DFT results

Compound; Method; Remark; Binding energy of the free neutral atom to the sheet (positive if bound) [eV]
Sn adatom on a freestanding 1T-phase SnS2 monolayer; rev-vdW-DF2; "depends on the cell's size; not checked against measurements"; 3.09
an adatom of Cl on free-standing monolayer 1T-HfS2; HSE06; not checked against measurements; 0.49
an adatom of P on free-standing monolayer 2H-MoSe2; HSE06; "the same atoms are lower as another defect; not checked against measurements"; 0.23
isolated phosphorus adatom on an unsupported 2H-WS2 monolayer; r²SCAN+rVV10; "the same atoms are lower as another defect; not checked against measurements"; 0.57
isolated iodine adatom on an unsupported 2H-MoS2 monolayer; HSE06; not checked against measurements; 0.25
an adatom of Ta on free-standing monolayer 2H-WSe2; rev-vdW-DF2; "the same atoms are lower as another defect; not checked against measurements"; 2.86
intralayer interstitial Hf in free-standing monolayer HfSe2 (1T phase); r²SCAN+rVV10; "depends on the cell's size; the same atoms are lower as another defect; not checked against measurements"; 4.44
single F atom adsorbed on a free-standing β-arsenene monolayer; HSE06; not checked against measurements; 2.38
Au adatom on a freestanding 1T-phase ZrS2 monolayer; r²SCAN+rVV10; "depends on the cell's size; not checked against measurements"; 1.74
adatom of O on free-standing pentagonal monolayer PdSe2; r²SCAN+rVV10; not checked against measurements; 3.19
an adatom of Au on free-standing monolayer 1T-SnSe2; r²SCAN+rVV10; not checked against measurements; 2.59
an adatom of Na on free-standing monolayer h-BN; r²SCAN+rVV10; not checked against measurements; 0.14
Se adatom on a freestanding 1T-phase PtSe2 monolayer; rev-vdW-DF2; "depends on the cell's size; not checked against measurements"; 2.18
an adatom of Cu on free-standing monolayer 2H-MoTe2; rev-vdW-DF2; "the same atoms are lower as another defect; not checked against measurements"; 1.36
interstitial Ga inside the layer in free-standing monolayer GaTe; HSE06; "the same atoms are lower as another defect; not checked against measurements"; 0.59
isolated oxygen adatom on an unsupported 2H-WTe2 monolayer; r²SCAN+rVV10; "the same atoms are lower as another defect; not checked against measurements"; 2.76